Relaxed structures from a DFT study of Mo at the coincidence interface of Cu(111) with N-terminated WC-type TaN(0001)

They can include metastable forms and reference structures, such as a clean host or a free molecule. Learned potentials proposed many of the starting structures, and made any amorphous part.

A slab (Cu83MoN36Ta27), relaxed in r2SCAN with the first 30 atoms held:
147
Lattice="7.5849 4.3791 0 -7.5849 4.3791 0 0 0 35.15" pbc="T T F"
Ta 0.838 1.462 13.418
Ta -1.683 2.925 13.418
Ta 3.374 2.925 13.418
Ta -4.218 4.389 13.418
Ta 0.839 4.39 13.418
Ta 5.895 4.39 13.418
Ta -1.69 5.841 13.418
Ta 3.366 5.841 13.418
Ta 0.846 7.304 13.418
N -3.373 2.926 14.565
N 1.684 2.925 14.565
N -0.845 7.305 14.565
N -0.845 1.466 14.683
N -5.901 4.385 14.675
N -0.845 4.385 14.675
N 4.212 4.385 14.675
N -3.373 5.845 14.683
N 1.684 5.845 14.683
Cu 0.448 0.782 16.236
Cu -0.899 2.927 16.236
Cu 4.157 2.927 16.236
Cu -4.612 5.067 16.236
Cu 0.445 5.067 16.236
Cu 5.502 5.067 16.236
Cu -2.08 5.161 16.236
Cu 2.977 5.161 16.236
Cu 1.629 7.306 16.236
Cu -3.373 2.926 16.441
Cu 1.684 2.925 16.441
Cu -0.845 7.305 16.441
Mo 2.526 1.466 5.509
N 1.679 2.933 6.331
N -5.906 4.377 6.33
N -3.364 5.845 6.33
N -0.805 1.466 6.47
N -3.393 2.96 6.47
N -0.861 4.358 6.451
N 4.191 4.351 6.47
N 1.715 5.845 6.451
N -0.861 7.333 6.451
Ta -1.683 2.934 7.471
Ta 5.902 4.377 7.471
Ta 3.359 5.845 7.471
Ta 0.817 1.466 7.646
Ta 3.381 2.946 7.646
Ta -4.204 4.365 7.646
Ta 0.824 4.414 7.556
Ta -1.654 5.845 7.556
Ta 0.824 7.275 7.556
N -0.839 1.466 9.108
N -3.376 2.931 9.108
N 1.687 2.92 9.095
N -5.898 4.391 9.095
N -0.839 4.396 9.101
N 4.209 4.38 9.108
N -3.38 5.845 9.095
N 1.671 5.845 9.101
N -0.839 7.294 9.101
Ta 0.838 1.466 10.52
Ta -1.688 2.926 10.499
Ta 3.37 2.928 10.52
Ta -4.214 4.383 10.52
Ta 0.84 4.386 10.504
Ta 5.898 4.385 10.499
Ta -1.686 5.845 10.504
Ta 3.369 5.845 10.499
Ta 0.84 7.304 10.504
N -0.849 1.466 11.929
N -3.371 2.922 11.923
N 1.684 2.925 11.929
N -5.901 4.385 11.934
N -0.846 4.384 11.926
N 4.214 4.389 11.928
N -3.373 5.845 11.935
N 1.686 5.845 11.927
N -0.846 7.307 11.921
Cu -5.903 4.385 18.298
Cu -0.846 4.384 18.297
Cu 4.211 4.385 18.297
Cu -2.103 2.175 18.365
Cu 0.398 2.2 18.365
Cu 2.953 2.175 18.366
Cu -3.359 4.401 18.366
Cu 1.698 4.401 18.364
Cu 6.754 4.4 18.365
Cu -2.131 6.579 18.366
Cu 0.424 6.554 18.365
Cu 2.926 6.58 18.365
Cu -0.845 1.465 20.434
Cu 1.681 1.458 20.414
Cu -4.642 3.662 20.414
Cu -2.103 3.656 20.412
Cu 0.416 3.66 20.411
Cu 2.954 3.657 20.412
Cu 5.469 3.661 20.41
Cu -3.375 5.845 20.437
Cu -0.849 5.836 20.411
Cu 1.682 5.846 20.434
Cu 4.208 5.839 20.411
Cu 0.425 8.035 20.411
Cu 0.422 0.734 22.488
Cu -3.371 2.927 22.476
Cu -0.841 2.927 22.482
Cu 1.686 2.926 22.476
Cu 4.211 2.928 22.488
Cu -4.638 5.115 22.494
Cu -2.109 5.114 22.488
Cu 0.418 5.115 22.484
Cu 2.949 5.118 22.483
Cu 5.475 5.115 22.484
Cu -0.847 7.303 22.47
Cu 1.683 7.31 22.488
Cu -2.104 2.199 24.544
Cu 0.43 2.194 24.547
Cu -0.842 4.383 24.546
Cu 1.688 4.388 24.544
Cu 4.211 4.39 24.546
Cu 6.742 4.382 24.543
Cu -2.112 6.574 24.548
Cu 0.417 6.578 24.543
Cu 2.951 6.586 24.547
Cu 2.949 2.196 24.558
Cu -5.896 4.389 24.561
Cu -3.373 4.387 24.558
Cu -0.839 1.469 26.594
Cu 1.707 1.456 26.646
Cu 2.949 3.648 26.606
Cu -4.634 3.682 26.646
Cu -2.115 3.662 26.606
Cu 0.422 3.654 26.596
Cu 5.478 3.655 26.595
Cu -3.39 5.836 26.641
Cu -0.845 5.848 26.595
Cu 1.688 5.85 26.594
Cu 4.211 5.849 26.596
Cu 0.431 8.042 26.605
Cu 0.396 0.736 28.615
Cu -3.358 2.907 28.618
Cu -0.841 2.926 28.645
Cu 1.674 2.949 28.618
Cu 4.223 2.949 28.615
Cu -2.084 5.115 28.615
Cu 0.421 5.116 28.65
Cu 2.949 5.12 28.645
Cu 5.477 5.117 28.65
Cu -0.846 7.305 28.642
Cu 1.671 7.286 28.616

A slab (Cu83MoN36Ta27, net moment 2.8 μB), relaxed in r2SCAN with the first 30 atoms held:
147
Lattice="7.5849 4.3791 0 -7.5849 4.3791 0 0 0 35.15" pbc="T T F"
Ta 0.838 1.462 13.418
Ta -1.683 2.925 13.418
Ta 3.374 2.925 13.418
Ta -4.218 4.389 13.418
Ta 0.839 4.39 13.418
Ta 5.895 4.39 13.418
Ta -1.69 5.841 13.418
Ta 3.366 5.841 13.418
Ta 0.846 7.304 13.418
N -3.373 2.926 14.565
N 1.684 2.925 14.565
N -0.845 7.305 14.565
N -0.845 1.466 14.683
N -5.901 4.385 14.675
N -0.845 4.385 14.675
N 4.212 4.385 14.675
N -3.373 5.845 14.683
N 1.684 5.845 14.683
Cu 0.448 0.782 16.236
Cu -0.899 2.927 16.236
Cu 4.157 2.927 16.236
Cu -4.612 5.067 16.236
Cu 0.445 5.067 16.236
Cu 5.502 5.067 16.236
Cu -2.08 5.161 16.236
Cu 2.977 5.161 16.236
Cu 1.629 7.306 16.236
Cu -3.373 2.926 16.441
Cu 1.684 2.925 16.441
Cu -0.845 7.305 16.441
N -0.844 1.464 6.495
N -3.372 2.924 6.496
N 1.685 2.924 6.496
N -5.9 4.384 6.495
N -0.844 4.384 6.495
N 4.213 4.384 6.495
N -3.372 5.843 6.495
N 1.685 5.843 6.495
N -0.844 7.303 6.496
Ta 0.84 1.467 7.539
Ta -1.688 2.927 7.539
Ta 3.369 2.927 7.539
Ta -4.216 4.387 7.539
Ta 0.84 4.387 7.539
Ta 5.897 4.386 7.539
Ta -1.688 5.846 7.539
Ta 3.368 5.846 7.539
Ta 0.84 7.306 7.539
N -0.845 1.466 9.103
N -3.373 2.926 9.104
N 1.683 2.926 9.104
N -5.902 4.386 9.103
N -0.845 4.386 9.103
N 4.212 4.386 9.103
N -3.373 5.846 9.103
N 1.683 5.846 9.103
N -0.845 7.305 9.104
Ta 0.841 1.466 10.509
Ta -1.688 2.926 10.509
Ta 3.369 2.926 10.509
Ta -4.216 4.385 10.509
Ta 0.841 4.385 10.509
Ta 5.897 4.385 10.509
Ta -1.687 5.845 10.509
Ta 3.369 5.845 10.509
Ta 0.841 7.305 10.509
N -0.845 1.466 11.931
N -3.373 2.926 11.925
N 1.684 2.926 11.925
N -5.901 4.385 11.931
N -0.845 4.385 11.931
N 4.212 4.385 11.93
N -3.373 5.845 11.931
N 1.684 5.845 11.931
N -0.845 7.305 11.925
Cu -5.903 4.384 18.298
Cu -0.846 4.384 18.299
Cu 4.21 4.385 18.298
Cu -2.103 2.175 18.366
Cu 0.398 2.199 18.366
Cu 2.953 2.174 18.365
Cu -3.36 4.401 18.365
Cu 1.698 4.401 18.366
Cu 6.753 4.399 18.366
Cu -2.131 6.579 18.366
Cu 0.423 6.554 18.366
Cu 2.925 6.579 18.365
Cu -0.846 1.465 20.435
Cu 1.68 1.457 20.412
Cu -4.643 3.661 20.412
Cu -2.104 3.657 20.411
Cu 0.414 3.66 20.412
Cu 2.954 3.655 20.411
Cu 5.47 3.66 20.413
Cu -3.375 5.845 20.435
Cu -0.85 5.836 20.413
Cu 1.681 5.846 20.435
Cu 4.208 5.837 20.412
Cu 0.425 8.035 20.412
Cu 0.421 0.736 22.487
Cu -3.373 2.926 22.473
Cu -0.846 2.929 22.484
Cu 1.684 2.925 22.473
Cu 4.212 2.928 22.487
Cu -4.638 5.115 22.487
Cu -2.108 5.115 22.487
Cu 0.418 5.115 22.488
Cu 2.949 5.113 22.484
Cu 5.474 5.115 22.488
Cu -0.843 7.306 22.473
Cu 1.685 7.307 22.486
Cu -2.111 2.199 24.549
Cu 0.42 2.199 24.549
Cu 2.948 2.197 24.548
Cu -5.901 4.386 24.549
Cu -3.372 4.385 24.548
Cu 1.685 4.382 24.549
Cu 6.745 4.386 24.549
Cu -2.105 6.577 24.549
Cu 0.422 6.579 24.549
Cu 2.95 6.574 24.549
Cu -0.848 4.388 24.551
Cu 4.212 4.382 24.551
Cu -0.851 1.472 26.607
Cu 1.682 1.467 26.616
Cu 2.947 3.648 26.614
Cu -4.637 3.655 26.616
Cu -2.115 3.659 26.614
Cu 0.412 3.658 26.607
Cu 5.484 3.658 26.608
Cu -3.372 5.846 26.616
Cu 1.686 5.838 26.607
Cu 4.209 5.838 26.607
Cu -0.839 5.851 26.608
Cu 0.425 8.038 26.615
Cu 0.366 0.737 28.676
Cu -3.351 2.88 28.674
Cu -0.849 2.927 28.664
Cu 1.655 2.969 28.674
Cu 4.237 2.968 28.675
Cu -2.06 5.117 28.675
Cu 0.417 5.114 28.655
Cu 2.946 5.111 28.664
Cu 5.474 5.114 28.655
Cu -0.844 7.306 28.666
Cu 1.657 7.259 28.676
Mo -4.64 5.114 28.838
